thermal ALD of RuAl on Al-terminated RuAl(100) from RuCp2, then Al(N(CH3)2)3, then H2, doses: 10 Pa for 2 s then 100 Pa for 10 s then 100 Pa for 10 s, with 5 s purges; a mean-field microkinetic model on optB88-vdW//rev-vdW-DF2 (worse than guessing on published processes) (remark: this model missed its lab check; the model has no sink for the precursor's carbon, so any that stays limits growth; the cycles deposit an excess of the co-reactant's metal, with solid C favoured; the co-reactant alone keeps depositing its own metal); net Al growth per cycle (300 °C) 33 atoms/nm²; net Ru growth per cycle (300 °C) 0.00 atoms/nm²
thermal ALD cycle TiI₄ → purge → Al(CH₃)₂Cl → purge → H₂ → purge for Al₃Ti on the Al-terminated (110) surface of Al₃Ti, doses: 10 Pa for 2 s then 100 Pa for 10 s then 100 Pa for 10 s, with 5 s purges; a mean-field microkinetic model on RPBE//rev-vdW-DF2 (worse than guessing on published processes) (remark: this model missed its lab check; saturation is unsure, as dense layers rebuild the surface; the cycles deposit an excess of the co-reactant's metal, with solid C favoured; the amount may depend on the film's assumed reach; the co-reactant alone keeps depositing its own metal); net Al growth per cycle (400 °C) 24 atoms/nm²; net Ti growth per cycle (400 °C) 0.00 atoms/nm²
thermal ALD of RhAl on Al/Rh-terminated RhAl(110) from [RhCl(CO)2]2, then Al(CH3CH(CH2)CH3)3, doses: 10 Pa for 2 s then 100 Pa for 10 s, with 5 s purges; a mean-field microkinetic model on RPBE//rev-vdW-DF2 (worse than guessing on published processes) (remark: this model missed its lab check; growth from the precursor alone may be false; the model has no sink for the precursor's carbon, so any that stays limits growth; no growth of RhAl; that may be false, as this functional puts deposition too far uphill); net Al growth per cycle (100 °C) 0.00 atoms/nm²; net Rh growth per cycle (100 °C) 0.00 atoms/nm²